[HSE06 on r2SCAN geometries] amorphous In-Ga-Zn oxide (In:Ga:Zn = 5:1:6), Zn atom (bonded to 4 O; 3.00 Å from the defect) at an O vacancy (charge 0; the missing O was bonded to 1 In and 3 Zn; nearest metals In at 1.5 Å, Zn at 1.8 Å, Zn at 1.9 Å, Zn at 2.6 Å and Zn at 3.0 Å) (remark: such values missed their lab check; a learned potential made the glass): C_Q (e²qQ/h) of ⁶⁷Zn = 14.1 MHz
[rev-vdW-DF2//r2SCAN+rVV10] Zr(NEtMe)4 adsorbed on α-quartz SiO2(0001) with 9.7 geminal silanols per nm², undissociated, 0.70 molecules/nm² (remark: the same calculation in r2SCAN+rVV10 missed its lab check; at best metastable, as a reacted form is lower in r2SCAN+rVV10): energy of adsorption, negative when adsorption is favorable = -0.66 eV
[r2SCAN meta-GGA] In-Ga-Zn oxide (amorphous, 2:2:1 metal atomic ratio), O atom (bonded to 2 In and 1 Zn; to 3 In and 1 Zn without the defect; 2.08 Å from the defect) at interstitial H (charge -1; as a hydroxyl; nearest metals Ga at 2.4 Å, In at 2.4 Å, Zn at 2.5 Å, Zn at 2.7 Å and In at 3.1 Å) (remark: such values missed their lab check; a learned potential made the glass; metals trap two of the electrons, and in HSE06 such forms are almost never as stable as charge +1; includes a lasting rearrangement of the glass): electric quadrupole coupling constant C_Q of the O-17 nucleus = 3.88 MHz, quadrupole asymmetry parameter η = 0.57
[r2SCAN+rVV10 on rescaled r2SCAN geometries] TiAlN2 [I41/amd], interstitial H, another low site, H next to 1 N, 1.00 Å from the nearest ideal N site (remark: not checked against measurements): relative energy (above r2SCAN's most stable site, which has H next to 2 Ti and 4 N and 2 Al; without zero-point energy) = 0.23 eV
[r2SCAN meta-GGA] heavily silicon-doped GaAs (F-43m, 1.4×10²¹ dopant atoms/cm³ on 6.25% of the gallium sites), ordered neutral dopants, r2SCAN lattice parameters of the pristine host, site symmetry -43m (remark: not checked against measurements): average Si nearest-neighbor distance = 2.401 angstrom, displacement of the Si atom from its ideal lattice site = 0.00 angstrom, avg. NN bond length of the replaced host atom (undoped) = 2.454 angstrom
[r2SCAN + spin-orbit coupling + Boltzmann transport with a constant relaxation time] AlIr₅Mg₂B₂ [P4/mbm], at the r2SCAN equilibrium geometry (remark: the same calculation in r2SCAN missed its lab check on Hall coefficients for a constant mean free path; a component's sign depends on the scattering that is assumed; so anisotropic that a polycrystal's value can lie far from the mean): low-field Hall coefficient R0 for H ∥ a at T = 295 K = 2.03 ×10⁻¹⁰ m³/C, ordinary part of the weak-field Hall coefficient at 295 K for H//c (RH < 0 if electron-like) = 6.34 ×10⁻¹⁰ m³/C, direction-averaged ordinary low-field Hall coefficient RH at 295 K (negative for electrons) = 3.47 ×10⁻¹⁰ m³/C
[HSE06 on r2SCAN geometries] added Ga atom in a-AlN, q = +1, EF = Eg/2 above the VBM, average of the lowest-energy sites of all cells (remark: not checked against measurements; a learned potential made the glass): incorporation energy relative to an isolated Ga atom = -1.75 eV
[ωB97X-D3(BJ)] gaseous MoCl(CO)4⁺, singlet, cation of: tetracarbonylchloromolybdenum (remark: a ground state's spin is unsure): zero-point energy correction = 0.955 eV